compound & case & method & remark & result \\
\hline
amorphous SiO2 with 4.1 OH per 100 Å² of surface & reaction O-[C3H9Si]* + Ru(acac)3 → O-Ru(acac)2* + [C3H9Si]acac (Ru(acac)3 = tris(acetylacetonato)ruthenium) at a full inhibitor layer of (dimethylamino)trimethylsilane (bound by SiMe3(NMe2) + H* → SiC3H9* + C2H7N; 2.8 per nm²), lateral cell area 1.45 nm², under 10 Pa of gas & transition-state theory on HSE06-D3(BJ)//r2SCAN+rVV10 & not checked against measurements; crowded by its periodic images; from a constrained structure, not a true saddle; one patch of a glass that a learned potential made; the slab has a lower form; with estimated vibrations & common logarithm of the forward reaction rate coefficient (per second, from the adsorbed state) at 250 °C -33.3 \\
β-Si3N4(0001) with 6.0 OH/nm² and 6.0 NH/nm² & reaction N-H* + Hf(NO3)4 → N-Hf(NO3)3* + HNO3, lateral cell area 1.50 nm², under 10 Pa of gas & transition-state theory on optB88-vdW//r2SCAN+rVV10 & r2SCAN+rVV10 missed its lab check on sticking probabilities; includes a surface proton's move; other bonds change too; the slab has a lower form; with estimated vibrations & common logarithm of the forward reaction rate coefficient (per second, from the adsorbed state) at 250 °C -8.1 \\
amorphous Al2O3 with 7.2 OH per nm² & reaction O-H* + MoCl5 → O-MoCl4* + HCl at a full inhibitor layer of hexanethiol (bound by HexSH + OH* → C6H13S* + H2O; 4.5 per nm²), less one molecule per cell,, 1.11 nm² cell, gas at 10 Pa & transition-state theory on optB88-vdW//r2SCAN+rVV10 & not checked against measurements; one patch of a glass that a learned potential made; the slab has a lower form; with estimated vibrations & common logarithm of the forward reaction rate coefficient (per second, from the adsorbed state) at 400 °C -1.1 \\
amorphous HfO2 with 6.7 OH per nm² & reaction O-[C3H9Si]* + HfCl4 → O-HfCl3* + [C3H9Si]Cl at a full inhibitor layer of (dimethylamino)trimethylsilane (bound by SiMe3(NMe2) + H* → SiC3H9* + C2H7N; 2.5 per nm²), 1.19 nm² cell, gas at 10 Pa & transition-state theory on optB88-vdW//r2SCAN+rVV10 & not checked against measurements; one patch of a glass that a learned potential made; with estimated vibrations & common logarithm of the forward reaction rate coefficient (per second, from the adsorbed state) at 250 °C 2.5 \\